According to DFT-r2SCAN, MgFePt6 (space group P4/mmm) has a relative increase in magnetic moments upon 1% volume expansion of 0.78 %.